DFT results

* amorphous InGaZnO4 of low density (5.24 g/cm³), Ga atom (bonded to 4 O at 1.79 to 1.89 Å), defect-free, quenched sample 8: HSE06 on r2SCAN geometries (remark: such values missed their lab check; a learned potential made the glass) quadrupole coupling C_Q of ⁷¹Ga 19.1 MHz